First-principles data

Crystal; Symmetry; Functional; Remark; Density of states within about 0.4 eV of the Fermi level [states/eV per atom]; Spin polarisation near the Fermi level [%]; Largest spin moment on one atom [μB]
Cu8U3ScSi8; I4mm, No. 107; HSE; -; 0.261; 9.40; 1.989
Fe8Ti3Mg; R3m, No. 160; GGA-PBEsol; doubtful; 0.960; -3.03; 1.604